Computed values

compound; space group; theory; formation enthalpy [eV per atom]
VWRhPt; Pmmm; PET-OMat-S (machine-learned potential); -0.4
CsZnSb; F-43m; PET-OMat-S (machine-learned potential); 0.1